Computed values

1. Pt$_{2}$NbTi$_{5}$(001) slab (P$\bar{4}$m2), top layer Ti, then Ti$_{2}$Pt: r2SCAN WF 3.41 eV
2. BaSi$_{7}$N$_{10}$ (Pc), Si-on-N antisite defect, position 2a, x/a = 0.22, y/b = 0.16, z/c = 0.34: r2SCAN with HSE06 band edges (remark: further charges may be stable) ZPL for capture of a valence-band hole (initial charge state -1) 3.14 eV, lattice relaxation energy for hole capture by the -1 charge state 0.62 eV, avg. phonon energy (h⁺ capture at q = -1) 79 meV, lower bound on the Huang–Rhys factor S for hole capture in charge state -1 7.8, classical barrier for nonradiative hole capture in charge state -1 2.58 eV, emission maximum assuming radiative hole capture by a center of charge -1 2.53 eV
3. Pt$_{2}$Y$_{5}$Sb(101) slab (I4/mcm), top layer a half-occupied layer of Y, then Y and Pt: r2SCAN surface relaxation Δz of the outer Y atoms (relative to the slab center, outward positive) -0.16 Å
4. α-Si3N4 (P31c), P on N's site, site 6c at 0.0 0.69 0.04: r2SCAN with HSE06 band edges trap level E$_{t}$ − E$_{v}$ (2+/+) 0.42 eV, trap depth E$_{c}$ − E$_{t}$ (2+/+) 5.71 eV, trap level E$_{t}$ − E$_{v}$ (+/0) 1.13 eV, trap depth E$_{c}$ − E$_{t}$ (+/0) 5.01 eV, trap level E$_{t}$ − E$_{v}$ (0/2-) 5.09 eV, trap depth E$_{c}$ − E$_{t}$ (0/2-) 1.04 eV
5. MgLi$_{2}$Si (P$\bar{4}$3m), Li-on-Mg antisite defect, on the 3c site with fractional coordinates (0, 0.5, 0.5): HSE06 trap level E$_{t}$ − E$_{v}$ (0/-) 0.00 eV, trap depth E$_{c}$ − E$_{t}$ (0/-) 0.49 eV
6. Na$_{2}$Se$_{3}$ (disodium triselenide) (Pnma), Sb dopant on a Se site, on the 4c site with fractional coordinates (0.38, 0.25, 0.2): r2SCAN with HSE06 band edges luminescence band width at 300 K for capture of a hole by the defect with charge -1 0.30 eV
7. Ga$_{4}$CaO$_{7}$ (C2/c): r2SCAN calculated E$_{g}$^dir 3.33 eV
8. RhTaGe (Pnma), dilute solid solution of barium: r2SCAN (remark: it replaces Ta) enthalpy of dissolution per solute atom at saturation 5.05 eV, misfit volume ΔV 17.8 Å³ per solute atom
9. SnCd$_{2}$SiAs$_{4}$ (I$\bar{4}$), Si vacancy defect: r2SCAN+rVV10 with HSE06 band edges zero-phonon transition energy for electron capture by the q = +2 defect 0.74 eV, reorganization energy for electron capture by the q = +2 defect 0.46 eV, average phonon energy ⟨ħω⟩ for electron trapping at a defect of charge +2 14 meV, lower bound on the electron–phonon coupling strength (Huang–Rhys S) for electron capture at defect charge +2 33.4, classical barrier height E$_{b}$ for radiationless electron capture at defect charge +2 0.04 eV
10. PrCsS$_{2}$ (R$\bar{3}$m), F dopant on a S site, Δμ at the growth limit of lowest defect ΔH$_{f}$: r2SCAN+rVV10 with HSE06 band edges (remark: further charges may be stable) ΔH$_{f}$ (E$_{F}$ = E$_{VBM}$ + E$_{g}$/2) -0.53 eV
11. RbGe$_{3}$As$_{3}$ (Pnma), Ge vacancy defect, on the 4c site with fractional coordinates (0.41, 0.25, 0.74): r2SCAN+rVV10 with HSE06 band edges (remark: further charges may be stable) trap level E$_{t}$ − E$_{v}$ (+/0) 0.16 eV, trap depth E$_{c}$ − E$_{t}$ (+/0) 1.06 eV, trap level E$_{t}$ − E$_{v}$ (0/-) 0.63 eV, trap depth E$_{c}$ − E$_{t}$ (0/-) 0.59 eV, trap level E$_{t}$ − E$_{v}$ (-/2-) 0.77 eV, trap depth E$_{c}$ − E$_{t}$ (-/2-) 0.46 eV
12. NiAs-type magnesium telluride, Te vacancy defect, Δμ at the growth limit of lowest defect ΔH$_{f}$: r2SCAN+rVV10 with HSE06 band edges (remark: further charges may be stable) formation energy (charge +2, Fermi level at VBM) -0.99 eV, formation energy (charge +1, Fermi level at VBM) 0.39 eV